VC [Fm-3m, #225], in tension along [111], other stresses relaxed | DFT-r2SCAN (remark: run without spin, though a magnetic state lies lower at the highest stress) | dilatation at 1% applied strain in tension 0.5 % | dilatation at 2.5% applied strain in tension 1.4 % | dilatation at 5% applied strain in tension 2.8 % | dilatation at 7.5% applied strain in tension 4.3 %
Ge [Fd-3m], ordered alloy with Si on 1 of 16 Ge sites, neutral Ge15Si cell of symmetry F-43m, in shear on (111) along [11-2], other stresses relaxed | DFT-r2SCAN | shear-induced dilatation at 1.4% shear strain -0.1 % | shear-induced dilatation at 3.5% shear strain 0.0 % | shear-induced dilatation at 7% shear strain -0.1 % | shear-induced dilatation at 10.5% shear strain -0.2 % | shear-induced dilatation at 14% shear strain -0.2 % | shear-induced dilatation at 17.5% shear strain -0.4 %